Crystal  System  Functional  Remark  Result
clean (0001) facet of Ru  reaction HfCp(NMe2)3 → C11H22HfN3* + H* (by C-H scission; HfCp(NMe2)3 = (cyclopentadienyl)tris(dimethylamido)hafnium) at a full inhibitor layer of (dimethylamino)dimethyl(octyl)silane (bound by SiMe2(nOct)(NMe2) → SiC12H28N* + ½ H2; 1.9 per nm²), less one molecule per cell,, A = 1.57 nm² per cell  r²SCAN+rVV10  the reference layer relaxed to a lower form  C–H distance of the forming or breaking bond in the activated complex 1.63 Å; H–Ru distance of the forming or breaking bond in the activated complex 1.70 Å; C–Ru distance of the forming or breaking bond in the activated complex 2.38 Å
clean (111) facet of Cu  reaction C4H11O3Si* + H2O → Si(nBu)(OH)3 + OH* at a full inhibitor layer of butyltrihydroxysilane (bound by Si(nBu)(OH)3 → SiC4H11O3* + ½ H2; 5.4 per nm²), supercell area 1.48 nm², p_gas = 10 Pa  transition-state theory on rev-vdW-DF2//r²SCAN+rVV10  r2SCAN+rVV10 missed its lab check on layers' densities and losses; a higher saddle may lie on the way; a lower path may exist  log10 of the net turnover frequency in s⁻¹ at 150 °C, neglecting competing reactions -6.3; log10 of the net turnover frequency in s⁻¹ at 250 °C, neglecting competing reactions -3.5; log10 of the net turnover frequency in s⁻¹ at 350 °C, neglecting competing reactions -2.5; log10 of the net turnover frequency in s⁻¹ at 450 °C, neglecting competing reactions -2.0
OH-terminated monoclinic HfO2(-111) (2.3 terminal and 2.3 bridging OH nm⁻²)  reaction O-H* + MoO2Cl2 → O-MoO2Cl* + HCl at a full inhibitor layer of butanethiol (bound by BuSH + OH* → C4H9S* + H2O; 3.8 per nm²), A = 1.31 nm² per cell  rev-vdW-DF2//r²SCAN+rVV10  not checked against measurements; from a constrained structure, not a true saddle; the inhibitors move aside, over an unknown barrier; the products lie above the transition state  energy of the transition state with respect to the separated reactants 0.43 eV; inhibitor-induced shift in transition-state energy (inhibited minus uninhibited surface, each at its best site) 1.97 eV
low-cristobalite SiO2(101) carrying 4.9 Si-H moieties per nm²  reaction Si-H* + RuCp2 → Si-Ru(C5H5)* + CpH (RuCp2 = bis(cyclopentadienyl)ruthenium), A = 1.63 nm² per cell  rev-vdW-DF2//r²SCAN+rVV10  not checked against measurements  final-state energy with products adsorbed, relative to reactants at infinite separation 1.73 eV; overall reaction energy, separated reactants to separated products 2.39 eV; energy of desorption of the volatile product 0.66 eV
clean (110) facet of Mo  reaction MoF6 → MoF4* + F* + F* at a full inhibitor layer of ethanol (bound by EtOH → C2H5O* + ½ H2; 5.9 per nm²), supercell area 1.54 nm², p_gas = 10 Pa  transition-state theory on rev-vdW-DF2//r²SCAN+rVV10  not checked against measurements; an upper limit; the adsorbed precursor is ionized, so this holds only at about one per cell; the inhibitors move aside, over an unknown barrier; with estimated vibrations  log10 of the net turnover frequency in s⁻¹ at 250 °C, neglecting competing reactions 4.2; log10 of the net turnover frequency in s⁻¹ at 400 °C, neglecting competing reactions 4.1; log10 of the net turnover frequency in s⁻¹ at 550 °C, neglecting competing reactions 4.1
bare TiN(100)  reaction [C5H7O2]* + MoF6 → F* + [C5H7O2]MoF5* at a full inhibitor layer of acetylacetone (enol) (bound by Hacac → C5H7O2* + ½ H2; 3.4 per nm²), 1.78 nm² cell, gas at 10 Pa  transition-state theory on rev-vdW-DF2//r²SCAN+rVV10  not checked against measurements; each molecule is taken to wait as the bound ion; from a constrained structure, not a true saddle; its electronic state is in doubt; the adsorbed precursor is ionized, so this holds only at about one per cell; the final products' energy is unknown; with estimated vibrations  log10 of the net turnover frequency in s⁻¹ at 250 °C, neglecting competing reactions -19.8; log10 of the net turnover frequency in s⁻¹ at 400 °C, neglecting competing reactions -13.1; log10 of the net turnover frequency in s⁻¹ at 550 °C, neglecting competing reactions -10.2
disordered RuO2 layer on Ru(0001), with 3.8 OH per nm² (a model of ruthenium's native oxide)  reaction RuCpEt(CO)2 → C9H9O2Ru* + H* (by C-H scission; RuCpEt(CO)2 = dicarbonyl(cyclopentadienyl)(ethyl)ruthenium), 1.57 nm² cell, gas at 10 Pa  transition-state theory on optB88-vdW//r²SCAN+rVV10  r2SCAN+rVV10 missed its lab check on sticking probabilities; its electronic state is in doubt; one patch of a glass that a learned potential made; the product can fall back, so it assumes a further step that takes 1 s  log10 of the net turnover frequency in s⁻¹ at 150 °C, neglecting competing reactions 3.7; log10 of the net turnover frequency in s⁻¹ at 250 °C, neglecting competing reactions 0.4; log10 of the net turnover frequency in s⁻¹ at 350 °C, neglecting competing reactions -2.0; log10 of the net turnover frequency in s⁻¹ at 450 °C, neglecting competing reactions -3.8
W(110) with a (2×1) array of threefold-coordinated O adatoms at a coverage of 0.5 ML  reaction [C4H9S]* + Ru(EtCp)2 → EtCp* + [C4H9S]Ru(EtCp) (Ru(EtCp)2 = bis(ethylcyclopentadienyl)ruthenium) at a full inhibitor layer of butanethiol (bound by BuSH → C4H9S* + ½ H2; 5.3 per nm²), less one molecule per cell,, A = 1.70 nm² per cell  r²SCAN+rVV10  not checked against measurements; a lower path may exist; from a constrained structure, not a true saddle; the reference layer relaxed to a lower form  energy of the transition state with respect to the separated reactants 3.97 eV; energy barrier with respect to the adsorbed state 4.74 eV